First-principles data

compound; case; theory; remark; result
α-cristobalite SiO2(101) with 4.9 OCH3 per nm²; one impact of a neutral 25 eV Ar atom, incident along the normal, aimed at a point 0.1 Å from the highest Si atom, on a line that passes 1.24 Å from H 1.9 Å above the top and 1.33 Å from C 0.8 Å above the top, slab at 0 K, depths below the host's highest atom, negative above it; r²SCAN molecular dynamics; "the total energy wasn't well conserved; one trajectory, not a mean"; "potential energy change at 1.2 fs -0.01 eV; potential energy change at 7.1 fs 0.06 eV; potential energy change at 13 fs 0.55 eV; potential energy change at 19 fs 1.79 eV; potential energy change at 25.2 fs 3.35 eV; potential energy change at 33 fs 6.96 eV"
elementary step HCHO(ad) → CH₂(ad) + O(ad) on acac-modified Ru(0001) (ligand density 2.5 nm⁻²); 1.59 nm² cell, acac: acetylacetonate; rev-vdW-DF2; the barrier may be too high, as the path starts above the reactants' lowest state; "stretched C-O bond length in the TS geometry (bond breaking) 1.82 Å; magnitude of the imaginary vibrational wavenumber at the saddle point, slab kept rigid 585 cm-1; net charge on the adsorbate at the saddle point (Bader partitioning) -0.91 e; ΔZPE‡ (forward) -0.10 eV"